1. substrate-free HfO₂ film 6 cation layers thick, cut parallel to the (110) plane of the tetragonal P42/nmc crystal, Miller indices referred to a 3.6 × 3.6 × 5.2 Å cell, 1 NH₃ adsorbed per 26 Å² surface cell on each side: r2SCAN+rVV10 (remark: not checked against measurements; the film left that phase as it relaxed, and what it became depends on the search) half the slab's total excess 2D stress along the 5.04 Å lattice vector (tensile positive) -4.95 N/m, surface excess stress per side of the slab, at right angles to the 5.04 Å cell axis (negative if compressive) 0.32 N/m, magnitude of the excess stress σxy per face (x along the 5.04 Å cell edge) 0.99 N/m